At the RPBE level, Heusler Zn2AuCu (Fm-3m, cubic) (remark: doubtful: the cell and its end members may not have kept one structure) shows a mixing enthalpy with respect to Pm-3m CuZn and Pm-3m AuZn of 1.583 meV per atom.